Calculated properties

compound & symmetry & case & functional & remark & result \\
\hline
gas-phase ion-pair formation e⁻ + RuCpMe(CO)2 → RuCp(CO)2⁺ + CH3⁻ + e⁻ & - & - & PBE0-D3(BJ)//ωB97X-D3(BJ) & not checked against measurements & E$_{th}$ (thermochemical, 0 K) 9.28 eV \\
a-InGaZnO$_4$ (cooling rate 270 K/ps) & - & In atom (bonded to 6 O at 2.09 to 2.34 Å), defect-free, quenched sample 6 & r²SCAN & such values missed their lab check, which had only other elements; a learned potential made the glass & ¹¹⁵In quadrupolar coupling constant C_Q 263 MHz; electric-field-gradient (EFG) asymmetry η 0.26 \\
AlN & P6$_3$mc, hexagonal & Cd substituting for Al at the I2 intrinsic stacking fault on (0001), charge -1 & r²SCAN & - & Bader charge of Cd at the site nearest the fault plane 0.93 e; nearest-neighbour distance of Cd at the site closest to the fault plane 2.159 Å; net atomic charge of Cd from Bader analysis, far from the fault 0.97 e; d$_{NN}$(Cd) far from the fault 2.164 Å \\
Al$_3$Ta & I4/mmm, tetragonal & complex of one Al atom on an Ta site and one Ta vacancy, D022 structure & r²SCAN & this method missed its lab check on diffusion in compounds & migration barrier perpendicular to the c axis 4.87 eV; activation energy for diffusion in the basal plane (formation + migration), stoichiometric crystal at 300 °C 8.63 eV; migration energy in the basal plane, referenced to the lowest-energy metastable state on the migration path 4.66 eV; activation energy for migration along [001] 5.80 eV; Q∥c (formation plus migration), stoichiometric crystal at 300 °C 9.56 eV; migration energy along c, referenced to the lowest-energy metastable state on the migration path 5.45 eV \\
dehydrated surface of amorphous SiO$_2$ bearing strained, exposed Si centers and 1.4 free OH groups per square nanometer & - & reaction SiCl4 → SiCl3* + Cl*, 1.45 nm² cell, gas at 10 Pa & transition-state theory on rev-vdW-DF2//r2SCAN+rVV10 & this method missed its lab check on sticking probabilities; one patch of a glass that a learned potential made; the slab has a lower form; with estimated vibrations & log10 of the net turnover frequency in s⁻¹ at 150 °C, neglecting competing reactions -7.0; log10 of the net turnover frequency in s⁻¹ at 250 °C, neglecting competing reactions -5.7; log10 of the net turnover frequency in s⁻¹ at 350 °C, neglecting competing reactions -4.8; log10 of the net turnover frequency in s⁻¹ at 450 °C, neglecting competing reactions -4.1 \\
Si & - & $\mathrm{Y_{i}}$ center, charge +1, spin 1, about C3v symmetry, nucleus: Si with 4 Si at 2.33 to 2.50 Å and 1 Y at 2.87 Å, 2.87 Å from the atom with the most spin, mean of 3 alike & DD-PBE0 on HSE06 geometries & the ground state is unsure; the isotropic part lacks core polarization & Fermi-contact hyperfine coupling a for silicon-29 -1.53 MHz; ²⁹Si dipolar hyperfine coupling T (A∥ = a$_{iso}$ + 2T) -4.60 MHz \\
SnNb$_3$S$_6$ & P6$_3$22, hexagonal & r2SCAN structure & HSE & - & (ρ₀λ)_a, constant mean free path 25.7 ×10⁻¹⁶ Ω m²; ρ₀λ product along c (constant mean free path approximation) 406 ×10⁻¹⁶ Ω m²; ratio λ/⟨σ⟩ of mean free path to direction-averaged conductivity (constant λ) 37.4 ×10⁻¹⁶ Ω m² \\
one adsorbed Rh atom at an A-type step (square microfacet) of Rh(111) with an alternating Rh–Mg step edge & - & - & RPBE & the same calculation in r2SCAN+rVV10 missed its lab check on barriers; the adatom is metastable, as it's lower once it enters or rearranges the surface; the added element's arrangement is assumed & upper-terrace diffusion barrier (hopping) 0.168 eV; ledge diffusion barrier, hopping at the foot of the step 0.755 eV; E$_{hop}$ for descent over the step (from the upper edge) 0.993 eV; step-edge (Ehrlich–Schwoebel) barrier for interlayer hopping, descent saddle minus terrace saddle 0.679 eV; step-down diffusion barrier via atomic exchange, relative to the upper-edge site 0.169 eV; ESB for descent by exchange (descent transition state relative to terrace transition state) -0.144 eV \\
B-substituted m-phase ZrO$_2$ (P21/c) with a B cation fraction of 12.5% and a compensating O-vacancy fraction of 3.12% & - & stress-free, one quasi-random Zr28B4O62 cell & r2SCAN+rVV10 & not checked against measurements; the polar phase is strongly distorted & energy referenced to the polar Pca21 structure -43.8 meV per formula unit \\
free pair of neutral potassium and krypton atoms & - & lowest electronic state found, head-on collision, by centre-of-mass energy & scalar-relativistic Hartree-Fock & not checked against measurements & minimum interatomic separation R$_{min}$ in a collision at 1000 eV 0.543 Å; minimum interatomic separation R$_{min}$ in a collision at 3000 eV 0.3699 Å \\
amorphous In-Zn-O with In:Zn = 5:1 & - & O atom (bonded to 3 In and 1 Zn at 2.04 to 2.17 Å), defect-free, quenched sample 1 & r²SCAN & such values missed their lab check; a learned potential made the glass & C_Q (e²qQ/h) of ¹⁷O 1.90 MHz; electric-field-gradient (EFG) asymmetry η 0.80 \\
an NbOI2-type monolayer of NbOBr2 & - & at +1% biaxial strain, in a form with the cell's two metals shifted opposite ways, on the polar form's lattice & r2SCAN+rVV10 & not checked against measurements & ΔE relative to the polar phase 10.45 meV per 8-atom cell \\
HfZrO$_4$ & Pc, monoclinic & $\mathrm{N_{i}}$ center, polar orthorhombic phase, Hf and Zr in alternate (001) planes, charge -2, spin 1/2, about C1 symmetry, nucleus: Zr with 7 O at 2.08 to 2.49 Å and 1 N at 2.27 Å, 2.27 Å from the atom with the most spin & PBEsol on HSE06 geometries & this charge is never the stable one; the isotropic part is numerically unsure by about 3 MHz; the isotropic part lacks core polarization & isotropic ⁹¹Zr HFCC 9.84 MHz \\
layered hexagonal (held flat) GaN with Ca on 33.3% of the cation sites and Ta on 16.7% of the cation sites & - & stress-free, one quasi-random Ga24Ca16Ta8N48 cell & r2SCAN+rVV10 & - & ECN(Ga) 4.0; average bond length of Ga 2.007 Å; ECN(Ta) 4.5; average bond length of Ta 2.022 Å; ECN(Ca) 4.8; average bond length of Ca 2.326 Å \\
Si$_{0.5}$Ge$_{0.5}$(100)-2×1 capped with one Cl per dimer atom & - & etch step (*Si)SiCl3 + H(g) → *Si• + SiHCl3(g) (H• breaking the last Si-Si back bond; once the site has reacted with 2 Cl2), 1.22 nm² cell & rev-vdW-DF2//r2SCAN+rVV10 & r2SCAN+rVV10 missed its lab check on barriers; includes the strain of a crowded layer; one random arrangement of the alloy; other bonds change too; semilocal DFT tends to lower or remove radicals' barriers; the saddle covers only part of the step & reverse activation barrier relative to the adsorbed products 3.95 eV \\
the gas-phase reaction Ru(chd)(CO)2 + Si(CH3)(OSiH3)3 → Ru(Si(OSiH3)3)(CH3)(chd)(CO)2 & - & second reactant: a molecular model of a methyl; surface modeled: a low-k organosilicate; chd: 1,3-cyclohexadiene & PW6B95-D3(BJ)//ωB97X-D3(BJ) & not checked against measurements & enthalpy of the singlet transition state relative to the separated reactants at 298 K 34.1 kJ mol⁻¹ \\
unsupported (010) nanosheet comprising 6 cationic layers of orthorhombic Pca21-HfO$_2$ & - & polar axis c, bare & r2SCAN+rVV10 & this method missed its lab check & interlayer relaxation between cation layers 1 and 2 relative to the bulk (numbered from the surface, averaged over both faces) -3.4 %; interlayer relaxation between cation layers 2 and 3 relative to the bulk (numbered from the surface, averaged over both faces) 0.2 %; interlayer relaxation between cation layers 3 and 4 relative to the bulk (numbered from the surface, averaged over both faces) -0.7 % \\
H$_2$O(a) → OH(a) + H(a) on the Ir(111) surface with a preadsorbed oxygen density of 5.8 atoms/nm² & - & 1.03 nm² cell & r2SCAN+rVV10//rev-vdW-DF2 & the same calculation in rev-vdW-DF2 missed its lab check on clean surfaces' barriers; any barrier to entering the layer is left out & energy of the activated complex relative to the reactant in the gas phase 0.16 eV \\
dual cation-doped m-Hf$_{0.5}$Zr$_{0.5}$O$_2$ (P21/c) with La on 12.5% and Ce on 6.25% of cation sites and charge-compensating vacancies on 3.12% of O sites & - & stress-free, one quasi-random Hf13Zr13La4Ce2O62 cell & HSE & not checked against measurements & shortest pseudocubic lattice parameter 5.236 Å; intermediate edge length of the pseudocubic cell 5.265 Å; longest pseudocubic lattice constant 5.373 Å \\
NH$_2$/NH-terminated amorphous Si$_3$N$_4$ (4.3 NH$_2$/nm², 4.3 NH/nm²) & - & reaction C3H7Cl2Si* + H* → C3H8 + Cl2Si* at a full inhibitor layer of trichloro(propyl)silane (bound by Si(nPr)Cl3 + H* → SiC3H7Cl2* + HCl; 2.6 per nm²), 1.16 nm² cell & transition-state theory on rev-vdW-DF2//r2SCAN+rVV10 & r2SCAN+rVV10 missed its lab check on layers' densities and losses; its edge-sharing tetrahedra may be unusually reactive; one patch of a glass that a learned potential made; the slab has a lower form; with estimated vibrations & log10[k₊ (s⁻¹)] for the forward reaction at 250 °C -16.5 \\
reaction PH(NH$_2$)(g) + e⁻ → P(NH$_2$)⁺(g) + H(g) + 2e⁻ & - & - & CCSD(T)//ωB97X-D3(BJ) & not checked against measurements; a structure keeps a stray imaginary mode & E$_{th}$ (thermochemical, 0 K) 10.69 eV \\
AlN:Gd (33.3 cat%), layered hexagonal structure with the layers fixed flat & - & clamped to the wurtzite phase's (0001) plane at -2% biaxial strain, one quasi-random Al32Gd16N48 cell & HSE06 on r2SCAN+rVV10 geometries & not checked against measurements & relative energy (wurtzite film = 0) 460.6 meV per formula unit \\
AlN:Sc (25 cat%), layered hexagonal structure with the layers fixed flat & - & clamped to the wurtzite phase's (0001) plane at -1% biaxial strain, one quasi-random Al36Sc12N48 cell & r2SCAN+rVV10 & - & mean net Bader charge of Al 2.52 e; mean net Bader charge of Sc 1.85 e; mean net Bader charge of N -2.35 e \\
SiHI$_2$* on Si-terminated tetragonal MoSi$_2$(112) with Mo* preadsorbed at 19.4 nm⁻² & - & 1.24 nm² cell & rev-vdW-DF2 & an adsorbed state may be short-lived & net adsorbate charge (Bader partitioning of the electron density) -0.51 e; adsorption-induced work function change 0.06 eV; highest unscaled harmonic adsorbate frequency ω$_{max}$ 2105 1/cm \\